First-principles data

crystal  symmetry  method  bulk modulus B [GPa]
YNiGa4  Cmcm, orthorhombic  DFT-r2SCAN  98
skippenite (Bi2TeSe2)  R-3m, rhombohedral  r2SCAN+D4  31
GeSb4Se7  P-3m1, trigonal  r2SCAN+rVV10  38
ordered AgInSe0.5S1.5  C2, monoclinic  r2SCAN+rVV10  58
Ti4NbC3N2  R-3m  DFT-r2SCAN  285
CdBeS2  I-42d, tetragonal  r2SCAN+rVV10  79
Rb2Zn3O4  C2/c, monoclinic  DFT-r2SCAN  64
Sr13Mn8O30  P-1, triclinic  r2SCAN+U  109
osmium ditelluride  Pnnm, orthorhombic  DFT-r2SCAN  130
TaGe  P2_13, cubic  DFT-PBEsol  190
ordered AlSb0.75As0.25  P-43m, cubic  r2SCAN+rVV10  61
mariinskite (beryllium chromite)  -  r2SCAN+rVV10  228
LiAg3Mn2O6  C2/m  r2SCAN+U  138
Dy2Rh2In  Immm, orthorhombic  DFT-r2SCAN  111
PbLa2Te4  I-42d, tetragonal  r2SCAN+rVV10  50
Sc3Zr2In3  P6_3/mcm, hexagonal  DFT-r2SCAN  79
MgNiAl4  Pmma  DFT-r2SCAN  93
Sr6Rh5O15  R32, rhombohedral  DFT-r2SCAN  99
Ti6GaGe  P-6m2, hexagonal  DFT-r2SCAN  131
Na2PdBr6  P2_1/c, monoclinic  r2SCAN+rVV10  22
Zn5TeSe4  I-4  r2SCAN+rVV10  64
BaZnP2O7  P-1  r2SCAN+rVV10  69
Zr6PtGa  Pm-3, cubic  DFT-r2SCAN  117
MnSb2S4  Pnma, orthorhombic  r2SCAN+rVV10  38